AlB2-type TiB2 (P6/mmm), r2SCAN structure by PBEsol + Boltzmann transport with a constant relaxation time (remark: the same calculation in r2SCAN missed its lab check on Hall coefficients for a constant mean free path) -> weak-field ordinary Hall coefficient at 295 K with the magnetic field along the a axis -32.0 ×10⁻¹⁰ m³/C, low-field ordinary RH (295 K, H ∥ c) -21.9 ×10⁻¹⁰ m³/C, low-field ordinary Hall constant at 295 K, averaged over field directions (positive if hole-like) -28.6 ×10⁻¹⁰ m³/C